## interstitially H-doped Σ3 (111)[11̄0] symmetric tilt GB in bcc Mo, GB coverage: 1 H/(0.17 nm²), loading: tension along the GB normal, T: 0 K, lateral lattice: fixed, bicrystal: 30 sites, min. width: 4.5 Å, GB spacing: 14 Å
PBEsol results
remark: not checked against measurements
change in the ideal tensile strength from the clean boundary's: -13.4 %

## Nb single atom on suspended monolayer h-BN with a single V_B defect
RPBE on r²SCAN+rVV10 geometries results
remark: the same calculation in r2SCAN+rVV10 missed its lab check
binding energy (at its deepest site, against the free atom, positive if bound): 10.27 eV
energy relative to the free atom (at the transition state for passing through): -8.69 eV
energy relative to an adatom on the pristine sheet (at its deepest site): -9.81 eV
energy relative to an adatom on the pristine sheet (at the transition state for passing through): -8.22 eV

## amorphous In2O3, O atom (bonded to 3 In; 3.59 Å from the defect) at an O vacancy holding two H (charge +2; as one H on metal and a hydroxyl; the missing O was bonded to 4 In; nearest metals In at 2.0 Å, In at 2.1 Å, In at 2.7 Å, In at 2.8 Å and In at 3.8 Å)
LAK on r²SCAN geometries results
remark: such values missed their lab check; a learned potential made the glass
quadrupole coupling C_Q of ¹⁷O: 4.98 MHz

## borophosphosilicate glass (BPSG) with 3 B and 2 P atoms per 14 Si atoms (Si₂₈B₆P₄O₇₅ cell), reaction P-O + HF → P-F + H-O of one molecule with one P-O bond, at one 1.57 Å bond picked for a low transition state and for a low product, with the attacked P bonded to 4 O, and the leaving O to 1 P and 1 Si at an angle of 151° to the bond, with the molecule beside it, before it reacts
r²SCAN+rVV10 results
remark: the glass is a bond-switching model
Bader charge of the attacked P: 3.80 e
Bader charge of the leaving O: -1.59 e
Bader charge of the molecule's F: -0.80 e
Bader charge of the transferred H: 0.75 e

## hydroxylated (0001) surface of hexagonal La₂O₃ with 10.0 OH groups per nm², surface O atom (bonded to H and 2 La; accepting an H bond from O; level with the surface's top heavy atom)
PBEsol ΔSCF on r²SCAN+rVV10 geometries results
remark: its lab check passed, but had no case like this; one of several forms of this termination; the surface is metastable, as it has a lower form; a little less sure, as it converged slowly
core-level O 1s binding energy (from the vacuum level, calibrated to one measured line): 534.23 eV

## δ-WO₃
r²SCAN+rVV10//rev-vdW-DF2 results
remark: not checked against measurements; has imaginary modes
energy of formation: -2.3 eV per atom
expt.: formation enthalpy = -843 kJ/mol (triclinic)

## clean (2×2)-reconstructed GaAs(111)A surface, reaction SiH4(g) → SiH3* + H* (dissociative adsorption; SiH3 goes to the As atom and H to the Ga atom) at two bonded surface atoms (bare Ga and bare As), 1.66 nm² slab cell
transition-state theory on HSE06-D3(BJ)//r²SCAN+rVV10 results
remark: r2SCAN+rVV10 missed its lab check on barriers; a higher saddle may lie on the way
log10 of the rate of crossing the barrier in s⁻¹ (from the gas at 1 Torr, per free site, 400 °C): -2.7
log10 of the rate of crossing the barrier in s⁻¹ (from the gas at 1 Torr, per free site, 550 °C): -1.8
log10 of the rate of crossing the barrier in s⁻¹ (from the gas at 1 Torr, per free site, 700 °C): -1.2
log10 of the rate constant of crossing the barrier in s⁻¹ (from the adsorbed state, 400 °C): 3.9
log10 of the rate constant of crossing the barrier in s⁻¹ (from the adsorbed state, 550 °C): 5.1
log10 of the rate constant of crossing the barrier in s⁻¹ (from the adsorbed state, 700 °C): 5.9

## bare Si(001)-2×1, band of the antisymmetric Sn-H stretch of SnH3 bonded to Si (one mode per cell) at the reacting site after the step SnH4(g) → SnH3* + H* (at the two atoms of one dimer (bare Si and bare Si)), lateral cell size 2.4 nm²
PBEsol results
remark: not checked against measurements; the product may have lower forms
infrared intensity (per cell, field normal to the surface): 3.5 km/mol

## the gas-phase addition WOF4 + H2 → WH(OH)F4
PBE0-D3(BJ)//ωB97X-D3(BJ) results
remark: not checked against measurements
reaction enthalpy at 298 K: 100.0 kJ/mol

## monoclinic HfO2 [P21/c], Cd on Hf's site, net spin 1 μB at charge -1 and 0 μB at charge -2
HSE06 results
remark: one charge is never the lowest (negative U); such values missed their lab check
relaxation energy (charge -1, from the geometry of charge -2): 0.91 eV
Huang Rhys factor (charge -1, from the geometry of charge -2): 27
effective phonon energy (charge -1, along the -1/-2 configuration coordinate): 26 meV
relaxation energy (charge -2, from the geometry of charge -1): 1.30 eV
Huang Rhys factor (charge -2, from the geometry of charge -1): 38
effective phonon energy (charge -2, along the -1/-2 configuration coordinate): 29 meV

## H adatom on MnP-type NiSi(010), one per surface cell, A = 114 Å² per surface cell
r²SCAN + Boltzmann transport results
remark: this method missed its lab check on pure metals
diffuseness 1 - p of electron scattering (share of drift momentum lost, 0 if specular): 0.624
added resistivity times thickness per surface of a thick film (averaged over current directions): 13.54 μΩ cm nm
added resistivity times thickness per surface of a thick film (current along [100]): 10.19 μΩ cm nm
added resistivity times thickness per surface of a thick film (current along [001]): 16.88 μΩ cm nm
diffuse-scattering cross-section per defect: 26.3 Å²
rise in resistivity times thickness over the clean surface's, scaled to one defect per nm²: 5.71 μΩ cm nm

## wurtzite AlN [P63mc], vacancy of Al, net spin 1 μB at charge -2 and 0 μB at charge -3, in a metastable form at charge -2
HSE06 results
remark: the carrier changes its orbital on the way; from an extrapolated curve; such barriers missed their lab check, and real ones can be far lower
classical capture barrier from the configuration-coordinate curves (hole capture at charge -3): 1.85 eV